Ge9Si5 (R3m, #160) by DFT-r2SCAN → CBM effective mass 0.26 m_e
ORb2SSeZn2 (Cm, #8) by GAM → CBM effective mass 0.25 m_e
Ga2GeTe (I-42d, #122) by DFT-HSE06 → CBM effective mass 0.05 m_e
Al4As7Ga3 (I-4m2, #119) by DFT-r2SCAN → CBM effective mass 0.13 m_e
Br5H2In (P1, #1) by rev-vdW-DF2 → CBM effective mass 0.59 m_e
Cu2GaS4Sc (I-4, #82) by DFT-HSE06 → CBM effective mass 0.75 m_e
Ag2CsNaSe2 (P-3m1, #164) by PBEsol+D3(BJ) (remark: doubtful: the gap is so narrow that the bands may be inverted) → CBM effective mass 0.05 m_e
AlAs3Ga2InSb (Cm, #8) by DFT (LDA) (remark: doubtful: the gap is so narrow that the bands may be inverted) → CBM effective mass 0.02 m_e